{"compound": "tetragonal PbTiO₃", "method": "PET-OMAD-S (machine-learned potential)", "bulk modulus [GPa]": 76, "expt.": "bulk modulus = 81.56 GPa"}
{"compound": "Pd5Sn", "space_group": "C2", "method": "PET-OMAD-S (machine-learned potential)", "bulk modulus [GPa]": 194}
{"compound": "MgLaYAl", "space_group": "F4̄3m", "method": "HSE06 hybrid DFT", "bulk modulus [GPa]": 50}
{"compound": "Nb3TiC2N2", "space_group": "Pmm2", "method": "DFT (PBEsol)", "bulk modulus [GPa]": 309}
{"compound": "TiMoRu₃Ni₃", "space_group": "P4mm", "method": "PET-OMat-S (machine-learned potential)", "bulk modulus [GPa]": 226}
{"compound": "ordered Sc₀.₅Al₀.₅N", "space_group": "P4/nmm", "method": "PET-OMAD-S (machine-learned potential)", "bulk modulus [GPa]": 215}
{"compound": "ZrPt₆Si₄", "space_group": "P6̄m2", "method": "DFT (PBEsol)", "bulk modulus [GPa]": 224}
{"compound": "Ca₂ScTaO₆", "space_group": "P4/mmm", "method": "SOGGA", "bulk modulus [GPa]": 169}
{"compound": "Pd₄CuIn₃", "space_group": "P4/mmm", "method": "DFT (PBEsol)", "bulk modulus [GPa]": 149}
{"compound": "TiVC₂", "space_group": "P6̄m2", "method": "PET-OMAD-S (machine-learned potential)", "bulk modulus [GPa]": 221}
{"compound": "ordered AgIn₀.₅Al₀.₅SSe", "space_group": "P1", "method": "MACE-MPA-0 (machine-learned potential)", "bulk modulus [GPa]": 49}
{"compound": "Hg₂Zn₄SeTe₅", "space_group": "P3m1", "method": "PET-OMAD-S (machine-learned potential)", "bulk modulus [GPa]": 46}